Computed values

4H-carborundum (space group P6_3mc, No. 186), P_C–Va_C, one C(h) and one C(k) site, total magnetic moment 1 μB in charge state +2 and 0 μB in charge state +1, metastable configuration for charge +2; DD-r2SCAN (remark: such values missed their lab check); emission FWHM at 0 K for electron capture in charge state +2 0.40 eV; PL band width W(0 K) for hole capture by the +1 state 0.41 eV
diamond cubic Si (space group Fd-3m), As on Si's site next to Sb on Si's site, net spin 0 μB at charge +2 and 1 μB at charge +1; HSE06 hybrid DFT (remark: the pair isn't bound at some charges; such values missed their lab check); emission FWHM at 0 K for electron capture in charge state +2 0.06 eV; PL band width W(0 K) for hole capture by the +1 state 0.12 eV